Task: estimate the HSE06 + spin-orbit coupling result for hole-type charge carriers in LaO9Ta3 (No. 62).
Answer: thermopower at 900 K for a doping level of 1e+18 cm⁻³ 763 μV/K, thermopower at 900 K for a doping level of 1e+19 cm⁻³ 565 μV/K, thermopower at 900 K for a doping level of 1e+20 cm⁻³ 368 μV/K and thermopower at 900 K for a doping level of 1e+21 cm⁻³ 179 μV/K

Task: estimate the r2SCAN + spin-orbit coupling result for electrons in NiRhP (P4/nmm) (remark: The undoped crystal's own electrons and holes change the coefficient by 10 μV/K or more up to 10²¹ per cm³ at 300 K, up to 10²¹ at 600 K and up to 10²¹ at 900 K, and the second set's often at heavier doping and lower temperature too. Those values hang on the overlap, and on giving electrons and holes the same relaxation time. r2SCAN can close a real gap).
Answer: thermopower at 900 K for a doping level of 1e+18 cm⁻³ -16 μV/K, thermopower at 900 K for a doping level of 1e+19 cm⁻³ -16 μV/K, thermopower at 900 K for a doping level of 1e+20 cm⁻³ -16 μV/K and thermopower at 900 K for a doping level of 1e+21 cm⁻³ -16 μV/K

Q: What does r2SCAN + spin-orbit coupling give for hole-type charge carriers in SSe2Sr3 (No. 71)?
A: The thermopower at 900 K for a doping level of 1e+18 cm⁻³ is 679 μV/K, the thermopower at 900 K for a doping level of 1e+19 cm⁻³ is 482 μV/K, the thermopower at 900 K for a doping level of 1e+20 cm⁻³ is 289 μV/K and the thermopower at 900 K for a doping level of 1e+21 cm⁻³ is 133 μV/K.

Task: estimate the HSE06 + spin-orbit coupling result for hole-type charge carriers in KMgCl3 (potassium magnesium trichloride) (No. 127).
Answer: thermopower at 900 K for a doping level of 1e+18 cm⁻³ 799 μV/K, thermopower at 900 K for a doping level of 1e+19 cm⁻³ 600 μV/K, thermopower at 900 K for a doping level of 1e+20 cm⁻³ 403 μV/K and thermopower at 900 K for a doping level of 1e+21 cm⁻³ 210 μV/K

Task: estimate the r2SCAN + spin-orbit coupling result for hole-type charge carriers in CaO2 (calcium dioxide) (No. 15).
Answer: thermopower at 900 K for a doping level of 1e+18 cm⁻³ 745 μV/K, thermopower at 900 K for a doping level of 1e+19 cm⁻³ 547 μV/K, thermopower at 900 K for a doping level of 1e+20 cm⁻³ 353 μV/K and thermopower at 900 K for a doping level of 1e+21 cm⁻³ 184 μV/K

Task: estimate the HSE06 + spin-orbit coupling result for hole-type charge carriers in PtSe4 (No. 14).
Answer: thermopower at 900 K for a doping level of 1e+18 cm⁻³ -12 μV/K, thermopower at 900 K for a doping level of 1e+19 cm⁻³ -10 μV/K, thermopower at 900 K for a doping level of 1e+20 cm⁻³ 13 μV/K and thermopower at 900 K for a doping level of 1e+21 cm⁻³ 74 μV/K

Task: estimate the r2SCAN + spin-orbit coupling result for n-type conduction in AlSe2Sn (No. 140) (remark: The undoped crystal's own electrons and holes change the coefficient by 10 μV/K or more up to 10²¹ per cm³ at 300 K, up to 10²¹ at 600 K and up to 10²¹ at 900 K, and the second set's often at heavier doping and lower temperature too. Those values hang on the overlap, and on giving electrons and holes the same relaxation time. r2SCAN can close a real gap. HSE06 gives these bands no gap).
Answer: thermopower at 900 K for a doping level of 1e+18 cm⁻³ -8 μV/K, thermopower at 900 K for a doping level of 1e+19 cm⁻³ -8 μV/K, thermopower at 900 K for a doping level of 1e+20 cm⁻³ -8 μV/K and thermopower at 900 K for a doping level of 1e+21 cm⁻³ -6 μV/K

Task: estimate the HSE06 + spin-orbit coupling result for n-type conduction in In4P4SZn (No. 160).
Answer: thermopower at 900 K for a doping level of 1e+18 cm⁻³ -370 μV/K, thermopower at 900 K for a doping level of 1e+19 cm⁻³ -186 μV/K and thermopower at 900 K for a doping level of 1e+20 cm⁻³ -70 μV/K

Q: What does r2SCAN + spin-orbit coupling give for hole-type charge carriers in ordered PtTe0.5Se1.5 (No. 12) (remark: The undoped crystal's own electrons and holes change the coefficient by 10 μV/K or more up to 10²⁰ per cm³ at 300 K, up to 10²⁰ at 600 K and up to 10²¹ at 900 K, and the second set's often at heavier doping and lower temperature too. Those values, of which some even have their sign reversed, hang on the gap, and on giving electrons and holes the same relaxation time. r2SCAN usually makes a gap too narrow. HSE06 gives these bands a gap of 0.30 eV)?
A: The thermopower at 900 K for a doping level of 1e+18 cm⁻³ is -90 μV/K, the thermopower at 900 K for a doping level of 1e+19 cm⁻³ is -84 μV/K, the thermopower at 900 K for a doping level of 1e+20 cm⁻³ is -26 μV/K and the thermopower at 900 K for a doping level of 1e+21 cm⁻³ is 82 μV/K.

Q: What does r2SCAN + spin-orbit coupling give for electrons in BaTiOF4 (Pbcm) (remark: The electrons are so heavy that they may hop rather than move in bands, which the calculation assumes)?
A: The thermopower at 900 K for a doping level of 1e+18 cm⁻³ is -791 μV/K, the thermopower at 900 K for a doping level of 1e+19 cm⁻³ is -593 μV/K, the thermopower at 900 K for a doping level of 1e+20 cm⁻³ is -394 μV/K and the thermopower at 900 K for a doping level of 1e+21 cm⁻³ is -190 μV/K.

Q: What does HSE06 + spin-orbit coupling give for n-type conduction in elpasolite caesium lithium yttrium chloride (No. 225)?
A: The thermopower at 900 K for a doping level of 1e+18 cm⁻³ is -788 μV/K, the thermopower at 900 K for a doping level of 1e+19 cm⁻³ is -589 μV/K, the thermopower at 900 K for a doping level of 1e+20 cm⁻³ is -392 μV/K and the thermopower at 900 K for a doping level of 1e+21 cm⁻³ is -200 μV/K.

Task: estimate the HSE06 + spin-orbit coupling result for hole-type charge carriers in columbite-type zinc metavanadate.
Answer: thermopower at 900 K for a doping level of 1e+18 cm⁻³ 853 μV/K, thermopower at 900 K for a doping level of 1e+19 cm⁻³ 655 μV/K, thermopower at 900 K for a doping level of 1e+20 cm⁻³ 456 μV/K and thermopower at 900 K for a doping level of 1e+21 cm⁻³ 259 μV/K

Task: estimate the r2SCAN + spin-orbit coupling result for n-type conduction in InO6Y3 (No. 148).
Answer: thermopower at 900 K for a doping level of 1e+18 cm⁻³ -541 μV/K, thermopower at 900 K for a doping level of 1e+19 cm⁻³ -344 μV/K and thermopower at 900 K for a doping level of 1e+20 cm⁻³ -161 μV/K

Task: estimate the HSE06 + spin-orbit coupling result for electrons in defect chalcopyrite HgGa2S4 (I-4).
Answer: thermopower at 900 K for a doping level of 1e+18 cm⁻³ -448 μV/K, thermopower at 900 K for a doping level of 1e+19 cm⁻³ -255 μV/K and thermopower at 900 K for a doping level of 1e+20 cm⁻³ -100 μV/K

Q: What does HSE06 + spin-orbit coupling give for holes in SrMgNiH4 (P213)?
A: The thermopower at 900 K for a doping level of 1e+18 cm⁻³ is 811 μV/K, the thermopower at 900 K for a doping level of 1e+19 cm⁻³ is 613 μV/K, the thermopower at 900 K for a doping level of 1e+20 cm⁻³ is 414 μV/K and the thermopower at 900 K for a doping level of 1e+21 cm⁻³ is 217 μV/K.

Q: What does r2SCAN + spin-orbit coupling give for hole-type charge carriers in ordered W0.25Mo0.75Te0.5Se1.5 (No. 156) (remark: The undoped crystal's own electrons and holes change the coefficient by 10 μV/K or more up to 10¹⁸ per cm³ at 600 K and up to 10²⁰ at 900 K, and the second set's often at heavier doping and lower temperature too. Those values, of which some even have their sign reversed, hang on the gap, and on giving electrons and holes the same relaxation time. r2SCAN usually makes a gap too narrow. HSE06 gives these bands a gap of 0.83 eV)?
A: The thermopower at 900 K for a doping level of 1e+18 cm⁻³ is -106 μV/K, the thermopower at 900 K for a doping level of 1e+19 cm⁻³ is 103 μV/K, the thermopower at 900 K for a doping level of 1e+20 cm⁻³ is 273 μV/K and the thermopower at 900 K for a doping level of 1e+21 cm⁻³ is 105 μV/K.

Task: estimate the HSE06 + spin-orbit coupling result for n-type conduction in Br6TeTl2 (No. 128).
Answer: thermopower at 900 K for a doping level of 1e+18 cm⁻³ -663 μV/K, thermopower at 900 K for a doping level of 1e+19 cm⁻³ -465 μV/K, thermopower at 900 K for a doping level of 1e+20 cm⁻³ -272 μV/K and thermopower at 900 K for a doping level of 1e+21 cm⁻³ -99 μV/K

Q: What does r2SCAN + spin-orbit coupling give for hole-type charge carriers in IrS4Sb (No. 12) (remark: The undoped crystal's own electrons and holes change the coefficient by 10 μV/K or more up to 10¹⁸ per cm³ at 900 K, and the second set's often at heavier doping and lower temperature too. Those values hang on the gap, and on giving electrons and holes the same relaxation time. r2SCAN usually makes a gap too narrow. HSE06 gives these bands a gap of 1.78 eV)?
A: The thermopower at 900 K for a doping level of 1e+18 cm⁻³ is 669 μV/K, the thermopower at 900 K for a doping level of 1e+19 cm⁻³ is 595 μV/K, the thermopower at 900 K for a doping level of 1e+20 cm⁻³ is 399 μV/K and the thermopower at 900 K for a doping level of 1e+21 cm⁻³ is 202 μV/K.

Q: What does r2SCAN + spin-orbit coupling give for hole-type charge carriers in CdP2 (cadmium diphosphide) (No. 98) (remark: The undoped crystal's own electrons and holes change the coefficient by 10 μV/K or more up to 10¹⁸ per cm³ at 900 K, and the second set's often at heavier doping and lower temperature too. Those values hang on the gap, and on giving electrons and holes the same relaxation time. r2SCAN usually makes a gap too narrow. HSE06 gives these bands a gap of 1.36 eV)?
A: The thermopower at 900 K for a doping level of 1e+18 cm⁻³ is 589 μV/K, the thermopower at 900 K for a doping level of 1e+19 cm⁻³ is 440 μV/K, the thermopower at 900 K for a doping level of 1e+20 cm⁻³ is 247 μV/K and the thermopower at 900 K for a doping level of 1e+21 cm⁻³ is 89 μV/K.

Q: What does HSE06 + spin-orbit coupling give for hole-type charge carriers in K2O7Se2 (No. 15) (remark: The holes are so heavy that they may hop rather than move in bands, which the calculation assumes)?
A: The thermopower at 900 K for a doping level of 1e+18 cm⁻³ is 868 μV/K, the thermopower at 900 K for a doping level of 1e+19 cm⁻³ is 669 μV/K, the thermopower at 900 K for a doping level of 1e+20 cm⁻³ is 471 μV/K and the thermopower at 900 K for a doping level of 1e+21 cm⁻³ is 272 μV/K.

Task: estimate the r2SCAN+U + spin-orbit coupling result for n-type conduction in Ba2Ni3O8 (No. 12) (remark: The undoped crystal's own electrons and holes change the coefficient by 10 μV/K or more up to 10¹⁸ per cm³ at 600 K and up to 10¹⁹ at 900 K, and the second set's often at heavier doping and lower temperature too. Those values hang on the gap, and on giving electrons and holes the same relaxation time. HSE06 gives these bands a gap of 2.23 eV).
Answer: thermopower at 900 K for a doping level of 1e+18 cm⁻³ -99 μV/K, thermopower at 900 K for a doping level of 1e+19 cm⁻³ -454 μV/K, thermopower at 900 K for a doping level of 1e+20 cm⁻³ -451 μV/K and thermopower at 900 K for a doping level of 1e+21 cm⁻³ -258 μV/K

Task: estimate the r2SCAN + spin-orbit coupling result for n-type conduction in AlLiP2S6 (No. 15).
Answer: thermopower at 900 K for a doping level of 1e+18 cm⁻³ -718 μV/K, thermopower at 900 K for a doping level of 1e+19 cm⁻³ -520 μV/K, thermopower at 900 K for a doping level of 1e+20 cm⁻³ -321 μV/K and thermopower at 900 K for a doping level of 1e+21 cm⁻³ -126 μV/K

Task: estimate the r2SCAN+U + spin-orbit coupling result for n-type conduction in F5InTi (No. 71) (remark: The electrons are so heavy that they may hop rather than move in bands, which the calculation assumes).
Answer: thermopower at 900 K for a doping level of 1e+18 cm⁻³ -845 μV/K, thermopower at 900 K for a doping level of 1e+19 cm⁻³ -650 μV/K, thermopower at 900 K for a doping level of 1e+20 cm⁻³ -452 μV/K and thermopower at 900 K for a doping level of 1e+21 cm⁻³ -253 μV/K

Task: estimate the r2SCAN + spin-orbit coupling result for n-type conduction in AlSb (aluminium antimonide) (No. 216).
Answer: thermopower at 900 K for a doping level of 1e+18 cm⁻³ -686 μV/K, thermopower at 900 K for a doping level of 1e+19 cm⁻³ -490 μV/K, thermopower at 900 K for a doping level of 1e+20 cm⁻³ -298 μV/K and thermopower at 900 K for a doping level of 1e+21 cm⁻³ -143 μV/K